Formula & Method & VBO (film relative to the substrate) [eV] & CBO (film relative to the substrate) [eV] \\
\hline
hexagonal CaP(10-10) grown on orthorhombic SiSe$_2$(110) & r²SCAN+rVV10 with HSE06 band edges & 1.96 & 0.331 \\
hexagonal GaN(10-10) grown on orthorhombic Sr$_2$Si(001), fit 2 & r²SCAN+rVV10 with HSE06 band edges & -2.15 & 0.253 \\